Computed values

ωB97M-V//r2SCAN+rVV10 gives the reaction Ga* + F* + HI(g) → GaI* + HF(g) at the added Ga atom (originally bonded to 6 F) on GaF₃(011̄2) + 1 GaF₃ unit (lateral cell area of 2.01 nm²) (remark: not checked against measurements) a ΔE_uptake of the ligand of -0.54 eV.